the Cs2NiBr5(100) surface [I4mm, No. 107] (slab thickness = 11.3 Å) was studied in HISS (remark: doubtful: it includes the strain energy of another functional's geometry), where its E_surf equals 0.1 J/m^2.